First-principles data

Fe2VO5 (P-1) by r2SCAN+rVV10 => largest local moment 3.80 μB, saturation magnetic polarisation Js 0.58 T, magnitude of the spin polarisation of the Fermi-level density of states 100 %, energy advantage of parallel spin alignment over the best alternative arrangement -139 meV per magnetic atom
rhombohedral yttrium oxychloride by rev-vdW-DF2 => calculated density 4.04 g/cm3, ΔE vs. competing phases -106 meV per atom
Pa2Sc2ZrPt5 (Cmcm) by r²SCAN => calculated density 13.27 g/cm3, E_coh per atom 6.65 eV/atom, electronic DOS g(EF) 0.937 per eV per atom
sulvanite Cu3NbS4 (P-43m) by r²SCAN => modulus of rigidity (G) 28 GPa, elastic modulus 68 GPa